First-principles data

Q: What does r2SCAN+rVV10 give for Ir/Ag(111) (single adatom, 1.5% biaxial compression) (remark: functionals disagree on its spin)?
A: The d_TS(ad–Ag), shortest, lowest-barrier hop is 2.59 angstrom, the elevation above the unadsorbed surface's outermost atom at the activated state of the easiest hop is 1.93 angstrom, the Bader charge at the saddle point of the lowest-barrier hop is -0.25 e and the unsigned Hirshfeld spin moment of the adatom in the transition state for the easiest hop is 1.62 μB.